vdW-DF-cx predicts that Hf substituting for Nb (site 1 of 2) in TiNb3Mo4 (Pmmm) (8.33% Hf) has an average DOS within approximately ±0.4 eV of the Fermi level of 1.003 states/eV per atom. vdW-DF-cx gives Br substituting for Te (next to 3 Ta) in HfTaS2Te2 (P3m1) (12.5% Br) an average DOS within approximately ±0.4 eV of the Fermi level of 0.416 states/eV per atom. BEEF-vdW predicts that BaRhPt2Ga4 (No. 166) has an average DOS within approximately ±0.4 eV of the Fermi level of 0.445 states/eV per atom. r2SCAN predicts that Hf2RuAl3 (No. 166) has an average DOS within approximately ±0.4 eV of the Fermi level of 0.697 states/eV per atom. PBEsol predicts that C15 ScIr2 (Fd-3m) has an average DOS within approximately ±0.4 eV of the Fermi level of 0.789 states/eV per atom. r2SCAN gives P substituting for As (next to 6 Ti) in TiNbCAs (P-6m2) (1 in 8) an average DOS within approximately ±0.4 eV of the Fermi level of 0.298 states/eV per atom. PBEsol predicts that Sc substituting for Cu in triclinic CuWO4 (P-1) (1 in 4) (remark: not the ground state) has an average DOS within approximately ±0.4 eV of the Fermi level of 0.248 states/eV per atom, a spin polarization ratio near the Fermi energy of -72.75 %, a net spin magnetic moment per cell of 2 μB and a largest local magnetic moment (spin contribution) of 0.478 μB. AM05 predicts that Ge-site Al (Al_Ge) (next to 4 Ge and 4 Hf) in HfAgGe2 (No. 129) (substitution level 1/16) has an average DOS within approximately ±0.4 eV of the Fermi level of 0.416 states/eV per atom.